Formula & Space group & Theory & Shear modulus (Hill average) [GPa] & Young's modulus (Hill average) [GPa] & Elastic constant C11 [GPa] & Elastic constant C12 [GPa] & Elastic constant C13 [GPa] \\
\hline
HgBrI & P-4m2 & PBE+D3(BJ) & 4.99 & 13.44 & 31.38 & 5.91 & 12.15 \\